Simulation summary

RPA@r2SCAN gives cubic MgZrIrGa intermetallic (F-43m) a formation energy from the elements of -0.62 eV/atom.
PBEsol gives orthorhombic ordered Ge<sub>0.4</sub>Si<sub>0.6</sub> (Imma) a formation energy from the elements of 0.01 eV/atom.
HSE06 predicts that NbZr2TiN4 (Pmm2) has a formation energy from the elements of -1.60 eV/atom.
PBEsol predicts that cubic LiHfPtTl intermetallic (F-43m) has a formation energy from the elements of -0.56 eV/atom.
MACE-MPA-0 (machine-learned potential) predicts that hexagonal NbAu<sub>2</sub> intermetallic (P6/mmm) has a formation energy from the elements of -0.12 eV/atom.
PBEsol predicts that CdNiOS (P4/nmm) has a formation energy from the elements of -0.52 eV/atom.
vdW-DF3-opt2 gives orthorhombic ordered Mg<sub>0.4</sub>Cd<sub>0.4</sub>Hg<sub>0.2</sub>Se (Imm2) a formation energy from the elements of -0.76 eV/atom.
PBEsol gives monoclinic BaSrBi<sub>2</sub>O<sub>2</sub>Te<sub>3</sub> (Cm) a formation energy from the elements of -1.40 eV/atom.
r2SCAN predicts that tetragonal ordered Mg<sub>0.5</sub>Cd<sub>0.5</sub>O (I-42d) has a formation energy from the elements of -2.00 eV/atom.
PET-MAD-S 1.6+D3(BJ) (machine-learned potential) predicts that AuCu2PSe4 (I-42m) has a formation energy from the elements of -0.11 eV/atom.
PET-OMat-S (machine-learned potential) gives orthorhombic Mo<sub>2</sub>CuRh intermetallic (Pmm2) a formation energy from the elements of 0.02 eV/atom.
PBEsol+D3 gives Sr4Bi2O (I4mm) (remark: doubtful) a formation energy from the elements of -1.72 eV/atom.
LDA predicts that trigonal Ga<sub>3</sub>Al<sub>2</sub>BP<sub>6</sub> (P3m1) has a formation energy from the elements of -0.33 eV/atom.
rev-vdW-DF2 gives ZrTiTe4Br4 (C2) a formation energy from the elements of -1.04 eV/atom.
LDA gives trigonal indium gallium aluminum nitride In<sub>2</sub>Ga<sub>3</sub>AlN<sub>6</sub> (P3m1) (remark: doubtful: it includes the strain energy of another functional's geometry) a formation energy from the elements of -0.67 eV/atom.
PBEsol gives HfZrTa2N2 (Imma) a formation energy from the elements of -1.23 eV/atom.
LDA predicts that trigonal Ga<sub>2</sub>B<sub>4</sub>As<sub>3</sub>Bi<sub>3</sub> (P3m1) (remark: doubtful: it includes the strain energy of another functional's geometry) has a formation energy from the elements of 0.36 eV/atom.
PBEsol gives rhombohedral SrMgS<sub>2</sub>O<sub>8</sub> (R-3) a formation energy from the elements of -2.17 eV/atom.
PBEsol gives tetragonal ordered Zr<sub>1.5</sub>Hf<sub>0.5</sub>Cu (P4/mmm) a formation energy from the elements of -0.09 eV/atom.
rSCAN predicts that rhombohedral ordered Mg<sub>0.75</sub>Cd<sub>0.25</sub>O (R-3m) has a formation energy from the elements of -2.56 eV/atom.
r2SCAN+D3(BJ) predicts that BaAu2O4 (I41/a) has a formation energy from the elements of -1.23 eV/atom.
SOGGA predicts that tetragonal MnRh<sub>2</sub>Al<sub>3</sub> intermetallic (P4/mmm) has a formation energy from the elements of -0.79 eV/atom.
r2SCAN+D3(BJ) gives rhombohedral ordered Sc<sub>0.5</sub>In<sub>0.125</sub>Al<sub>0.375</sub>N (R3m) (remark: doubtful: it includes the strain energy of another functional's geometry) a formation energy from the elements of -1.61 eV/atom.
HSE06 predicts that rhombohedral Hf<sub>2</sub>CGe (R3m) (remark: doubtful: it includes the strain energy of another functional's geometry) has a formation energy from the elements of -0.86 eV/atom.